{"formula": "tetragonal HfPt₂Ge₂", "sg": "I4/mmm, #139", "xc": "rVV10", "remark": "doubtful: it relaxed to a cell whose proportions differ from the given one's by over 8%", "formation enthalpy [eV atom⁻¹]": -0.3}
{"formula": "orthorhombic TaScO₄", "sg": "Cmmm, #65", "xc": "PBEsol", "formation enthalpy [eV atom⁻¹]": -3.2}
{"formula": "monoclinic Ag₃K₂CsC₆", "sg": "C2/m, #12", "xc": "r2SCAN+rVV10", "remark": "doubtful: it includes the strain energy of another functional's geometry", "formation enthalpy [eV atom⁻¹]": 0.3}
{"formula": "monoclinic InGeSb", "sg": "Cm, #8", "xc": "optB86b-vdW", "remark": "doubtful: it includes the strain energy of another functional's geometry", "formation enthalpy [eV atom⁻¹]": 0.1}
{"formula": "tetragonal Sr₂CaPBi", "sg": "P4/mmm, #123", "xc": "LDA", "formation enthalpy [eV atom⁻¹]": -1.0}
{"formula": "tetragonal TiHfCa₃O₇", "sg": "I4mm, #107", "xc": "SevenNet-l3i5 (machine-learned potential)", "formation enthalpy [eV atom⁻¹]": -3.1}
{"formula": "tetragonal Bi₃Mg₄K", "sg": "P4/mmm, #123", "xc": "PET-OMat-S (machine-learned potential)", "formation enthalpy [eV atom⁻¹]": -0.3}
{"formula": "CaGeC2O6", "sg": "R-3", "xc": "PBEsol", "formation enthalpy [eV atom⁻¹]": -1.8}
{"formula": "Pd2AuIn", "sg": "P4/mmm", "xc": "SCAN+rVV10", "formation enthalpy [eV atom⁻¹]": -0.5}
{"formula": "Mg3Se2Te", "sg": "P3m1", "xc": "SevenNet-0 (machine-learned potential)", "formation enthalpy [eV atom⁻¹]": -1.1}
{"formula": "MgCd4Te5", "sg": "R3m", "xc": "r2SCAN", "formation enthalpy [eV atom⁻¹]": -0.7}
{"formula": "orthorhombic ZnCa₂O₃", "sg": "Immm, #71", "xc": "r2SCAN+D3(BJ)", "formation enthalpy [eV atom⁻¹]": -2.7}
{"formula": "monoclinic ZnPbMg₂S₄", "sg": "Pm, #6", "xc": "r2SCAN", "formation enthalpy [eV atom⁻¹]": -1.1}
{"formula": "trigonal Zr₅SSe₅Te₄", "sg": "P3m1, #156", "xc": "r2SCAN+D3(BJ)", "formation enthalpy [eV atom⁻¹]": -1.4}
{"formula": "cubic SnV₆Si", "sg": "Pm3̄, #200", "xc": "SevenNet-0 (machine-learned potential)", "formation enthalpy [eV atom⁻¹]": -0.2}
{"formula": "KCa2BiO5", "sg": "Immm", "xc": "LDA", "remark": "doubtful: it includes the strain energy of another functional's geometry", "formation enthalpy [eV atom⁻¹]": -2.1}